DFT results

Al vacancy near the interface of SiO2 on polar Al0.25Ga0.75N surfaces, 5.9 Å into the Al0.25Ga0.75N from interface 1, the metal face, (0001), of Al0.25Ga0.75N against SiO2, at a site bonded to 4 N, Fermi level at the VBM of Al0.25Ga0.75N, against fcc Al
functional: HISS
remark: one site in one model; a hybrid's energy for a metal is a doubtful reference; not checked against measurements
formation energy (charge -1): 10.93 eV

w-aluminum nitride, B replacing Al, chemical potentials referenced to the elemental phases
functional: hybrid DFT (HSE06)
remark: not checked against measurements
formation energy with Fermi level at valence band top (charge +1): 1.91 eV

breaking of the germanium-germanium bond in Ge(GeH3)2F-GeH3 (a molecular model of germanium) by the OH⁻ ion in water, 3 added explicit waters, c(etchant) = 1 mol/L, along the associative path
functional: ωB97M-V/C-PCM//B3LYP-D4
remark: this method missed its lab check; no saddle was found, so a constrained structure stands in for it
Gibbs energy of the first transition state relative to the separated reactants (Ge-O forms, 25 °C): 36.7 kJ/mol
Gibbs energy of the second transition state relative to the separated reactants (Ge-Ge breaks, 25 °C): 54.0 kJ/mol

a-In–Ga–Zn–O with cation ratio In:Ga:Zn = 2:1:2, Zn atom (bonded to 4 O; 3.53 Å from the defect) at an O vacancy holding one H (charge -1; as H on metal; the missing O was bonded to 2 In and 2 Zn; nearest metals In at 2.0 Å, Zn at 2.0 Å, In at 2.1 Å, Zn at 2.3 Å and Ga at 3.4 Å)
functional: DFT (r2SCAN)
remark: such values missed their lab check; a learned potential made the glass; it may ionize in a larger cell; metals trap two of the electrons, and in HSE06 such forms are almost never as stable as charge +1
quadrupole coupling C_Q of ⁶⁷Zn: -9.3 MHz
field-gradient asymmetry η: 0.46

interstitial H near the interfaces of the Hf0.5Zr0.5O2/SiO2/Si(001) structure, 0.3 Å into the amorphous SiO2 from interface 4, the lower (001) face of Si against SiO2, bonded to 1 O at charge +1, bonded to 1 Si at charge -1, Fermi level at the VBM of Si, against H2 molecules
functional: HISS
remark: one site in one model; its depth differs with its charge; not checked against measurements
formation energy (charge +1): 0.16 eV

pristine (111) facet of Rh, ordered monolayer of the carboxylic acid C7H5F9O2 (R-COOH → RCOO* + ½ H2, R = 1H,1H,2H,2H-perfluorohexyl), coverage 2.3 molecules nm⁻², 1 per surface cell
functional: rev-vdW-DF2
remark: not checked against measurements
reaction energy per molecule (from the uncoated surface and the gas, negative if favourable): -1.21 eV
reaction energy per area (from the uncoated surface and the gas, negative if favourable): -2.8 eV/nm²
work function of the uncoated surface: 5.46 eV

the reaction cyclo[CH2CH2CHCHCH2CHCHCH]* → cyclo[CH2CHCHCH2CHCHCHCH]* + H* on Al/Cu-terminated θ-CuAl2(101)
functional: harmonic transition-state theory on r2SCAN+rVV10//rev-vdW-DF2
remark: the same calculation in rev-vdW-DF2 missed its lab check on barriers; the surface itself rearranges
log10 of the backward rate constant in s⁻¹ (300 °C, per site at unit coverages): 6.3

missing C atom near the Al2O3/4H-SiC(0001) interface, interface 1: Al2O3 on Si-face 4H-SiC(0001), depth in SiC: 1.4 Å, nearest neighbors of site: 4 Si
functional: HISS
remark: one site in one model; a metastable level in HSE06; the defect moves or rebonds away from this site; not converged with the cell's size; the same calculation in HSE06 missed its lab check
transition level above valence band of 4H-SiC (+4/+3): 0.61 eV
transition level above valence band of 4H-SiC (+3/+2): 0.59 eV

β-Si3N4(0001) with NH2 at 6.0 × 10¹⁴ cm⁻² and NH at 6.0 × 10¹⁴ cm⁻², reaction B-N-H* + AlCl3 → B-N-AlCl2* + HCl (next cycle's ligand exchange; following N-H* + BCl3 → N-BCl2* + HCl and then N-BCl2* + NH3 → N-BCl(NH2)* + HCl and then N-BCl(NH2)* + NH3 → N-B(NH2)2* + HCl; the grafted B is bonded to one NH of the surface), 1.50 nm² supercell
functional: RPBE//r2SCAN+rVV10
remark: not checked against measurements
adsorption energy before reaction (negative if bound): -0.88 eV
reaction energy (from the separated reactants to the separated products): -0.17 eV
reaction energy (from the separated reactants to the adsorbed products, before desorption): -0.39 eV
desorption energy of the gaseous product: 0.22 eV

rhenium (space group P63/mmc), Cr replacing Re at the I_2 fault, (0001) plane,
functional: RPBE on r2SCAN geometries
remark: not checked against measurements; this method finds another magnetic state
segregation energy (on the site nearest the fault plane, negative if bound): -0.194 eV

Langmuir–Hinshelwood step MoOF4* + H* → MoOF3* + HF* on the (110) surface of Mo precovered with 10.7 H per nm², surface cell area 1.12 nm²
functional: RPBE//rev-vdW-DF2
remark: the barrier may be too high, as the path starts above the reactants' lowest state; the barrier may be too low, as DFT didn't follow the whole path
activation barrier from the separately adsorbed reactants: 1.75 eV

reaction of B(CH3)3 with CH3OH to form B(CH3)2(OCH3) and CH4 in the gas phase
functional: ωB97M-V//ωB97X-D3(BJ)
reaction enthalpy at 298 K: -143.2 kJ/mol
Gibbs energy of reaction at 100 °C and 1 bar: -133.8 kJ/mol
Gibbs energy of reaction at 200 °C and 1 bar: -131.5 kJ/mol
Gibbs energy of reaction at 300 °C and 1 bar: -129.3 kJ/mol
Gibbs energy of reaction at 400 °C and 1 bar: -127.1 kJ/mol